{"formula": "Mo₈CP₃", "sg": "P422, No. 89", "xc": "r2SCAN", "mass density [g/cc]": 8.917, "average nearest-neighbor distance ⟨d_NN⟩ [angstrom]": 2.389, "a-axis lattice constant [angstrom]": 5.608, "unit-cell parameter c [angstrom]": 5.167, "mean separation ⟨d⟩ between phosphorus and its 10 closest neighbors [angstrom]": 2.500, "mean separation ⟨d⟩ between carbon and its 10 closest neighbors [angstrom]": 2.404}